1L-SnSe in the SnS-type phase, at -2% biaxial strain, uniform polarization reversal at fixed lattice, s is the path length over all atoms | r2SCAN+rVV10 (remark: not checked against measurements) | E(s = 0.08 Å) − E(s = 0) 2.2 meV per 4-atom cell | E(s = 0.15 Å) − E(s = 0) 9.7 meV per 4-atom cell | E(s = 0.23 Å) − E(s = 0) 24.2 meV per 4-atom cell | E(s = 0.31 Å) − E(s = 0) 35.0 meV per 4-atom cell | E(s = 0.39 Å) − E(s = 0) 38.7 meV per 4-atom cell